Computed values

* MoSSe (space group #8), neutral S-site vacancy (V_S) (site 1 of 3), 27-atom cell, from the pure elements: PBE+D3(BJ) formation enthalpy 3.23 eV
* Ba₃CaH₈ (space group #221), neutral antisite Ca on the Ba sublattice (Ca_Ba), 48-atom cell, from the pure elements: PBE formation enthalpy 0.07 eV